Calculated properties

an isolated pair of neutral Y and Tl atoms (lowest electronic state found, head-on collision, by centre-of-mass energy) was studied in scalar-relativistic MP2 (remark: not checked against measurements), where its turning-point distance for a collision energy of 300 eV equals 0.982 Å, its turning-point distance for a collision energy of 1000 eV equals 0.733 Å and its turning-point distance for a collision energy of 3000 eV equals 0.532 Å. The band of the C-H stretch of CH3 bonded to Ru and Si (the 2nd highest in wavenumber of 3 such; one mode per cell) at the reacting site before the step Cl* + SiMe3* → SiMe3Cl (earlier: SiMe3Cl dissociates at its bond to Cl) on bare Ru(0001) surface (1.0 nm² per periodic cell) was studied in PBEsol, where its average length of the stretching bonds equals 1.152 Å.